LDA run on Ba2CdSe2F2 in P-4m2 finished: hole mass (harmonic mean over directions) = 0.765 m_e, shear modulus (Hill average) = 27.34 GPa, Young's modulus (Hill average) = 70.87 GPa, elastic constant C11 = 106.7 GPa, elastic constant C12 = 32.58 GPa
BEEF-vdW run on Ru2AgCu3 in Amm2, at a pressure of 6 GPa finished: computed band gap = 0.00 eV
r²SCAN run on lanthanum yttrium oxide in P3m1, (0001)-plane biaxial strain: -1.5% finished: computed band gap = 4.58 eV
PET-OMat-S (machine-learned potential) run on dimanganese phosphide in I4/mcm finished: bulk modulus = 124 GPa
GGA-PBEsol run on Al2CrN3 in C2/m finished: highest zone-centre vibration of the computed cell = 714.6 cm⁻¹, largest spin moment on one atom = 2.295 μB
GGA-PBEsol run on TiAuZnAl in Pmmm finished: lowest optical phonon at the zone centre (negative if imaginary) = 96.70 cm⁻¹
MS-B86bl run on CaHf2Pt2 in I4/mmm finished: volume = 22.5 Å³/atom
r²SCAN run on Hf3Zr in Pm-3m finished: volume = 22.7 Å³/atom
rVV10 run on SbSeCl in C2/m, (100)-plane biaxial strain: +2% finished: volume = 28.6 Å³/atom
r²SCAN run on MgBePN3 in Cm finished: density = 3.119 g/cm³, mean distance to the nearest neighbour = 1.696 Å, lattice constant a = 5.265 Å, lattice constant b = 9.112 Å, lattice constant c = 4.721 Å, β of the conventional cell = 91.63 °
r²SCAN run on TaNi5 in P-62m finished: lowest optical phonon at the zone centre (negative if imaginary) = 139.7 cm⁻¹
GGA-PBEsol run on SrLa2Cu in P4mm finished: lowest optical phonon at the zone centre (negative if imaginary) = 53.67 cm⁻¹, resistivity from phonons at 300 K (in the basal plane) = 83.19 μΩ cm, resistivity from phonons at 300 K (along c) = 87.12 μΩ cm, electron-phonon coupling constant λ = 0.856, electrons' mean free path at 300 K = 2.510 nm
PET-OMat-S (machine-learned potential) run on BaSrAlNbO6 in F-43m finished: shear modulus (Hill average) = 95.84 GPa, Young's modulus (Hill average) = 239.9 GPa, highest zone-centre vibration of the computed cell = 763.3 cm⁻¹, Poisson's ratio (Hill average) = 0.251, longitudinal speed of sound in a polycrystal = 7.080 km/s, transverse speed of sound in a polycrystal = 4.080 km/s
ωB97X run on Ga4NP3 in P-4m2 finished: computed smallest direct gap = 5.896 eV
GGA-PBEsol run on Ag4Zn in Immm finished: energy of formation = -0.02 eV/atom
r²SCAN run on Ti4GaSnN2 in P-6m2 finished: density of states within about 0.2 eV of the Fermi level = 0.524 states/eV per atom
HSE run on NaIn2I2Cl in C2/c finished: computed band gap = 2.04 eV
PET-OMAD-S (machine-learned potential) run on Cd4HgSe5 in I-4 finished: energy of formation = -0.49 eV/atom
vdW-DF3-opt2 run on LaNb2Ru3 in P4/mmm, (100)-plane biaxial strain: +0.8% finished: computed band gap = 0.00 eV
HSE run on Y4NiCu3 in P4/mmm finished: volume = 20.8 Å³/atom
GGA-PBEsol run on Hf2CN4 in P-3m1, under uniaxial strain of -2% in the [0001] direction finished: volume = 12.1 Å³/atom
GGA-PBEsol run on MgHg2ZnS4 in I-42m (remark: doubtful) finished: static permittivity = 13.4
GGA-PBEsol run on ordered Ge0.5Si0.5O2 in Cmmm, (010)-plane biaxial strain: -0.8% finished: volume = 8.5 Å³/atom
AM05 run on NbPdAl in I4mm, constrained to the NbPdGa lattice finished: density of states within about 0.2 eV of the Fermi level = 0.343 states/eV per atom, mean Fermi velocity = 5.129 10⁵ m/s